First-principles data

| Compound | Symmetry | System | measured | Method | Remark | Result |
|---|---|---|---|---|---|---|
| VReSi4 | C2/m | (100) surface, 7.7 Å film | - | r²SCAN | - | electron work function 4.54 eV |
| Sr2ZrSnO6 | I4/m | - | - | r²SCAN | - | electron effective mass m* 0.53 m0 |
| thallium bismuth sulfide (TlBiS$_2$) | R$\bar{3}$m, #166 | (11$\bar{2}$0) face, t$_{film}$ = 8.2 Å | - | GGA-PBE | doubtful: it includes the strain energy of another functional's geometry | surface energy σ 0.22 J/m2 |
| ordered Zr$_{0.5}$Hf$_{0.25}$Ti$_{0.25}$GeSi | C2, #5 | - | - | vdW-DF-C09 | - | DOS within ~0.4 eV of E$_F$ 0.348 states/eV per atom |
| HfWO4 | Cmmm | (010) surface, 7.0 Å film | - | GGA-PBE | - | DOS within ~0.2 eV of E$_F$ 0.686 states/eV per atom |
| Bi$_2$ZnO$_6$ | Pmn2$_1$, #31 | - | Bi2ZnO6 (trirutile, P42/mnm): band gap = 1.53 eV | HSE03 | - | calculated bandgap 0.68 eV |
| CuTh$_2$ | - | (101) thin film, ca. 9 Å thick, outermost copper exchanged for silver | - | GGA-PBEsol | - | mean nearest-neighbor separation 2.943 Å; height difference Δz between the highest and lowest atoms 7.196 Å; substituent–host nearest-neighbor distance in the film 2.995 Å |
| ordered ZrSnS$_{3.5}$Se$_{0.5}$ | Cm, #8 | neutral Se$_{\mathrm{i}}$ defect, 24 atoms per supercell | - | HSE06@PBE | - | calculated largest spacing between adjacent energy levels near the Fermi level 0.720 eV; calculated occupied-unoccupied gap 0.720 eV |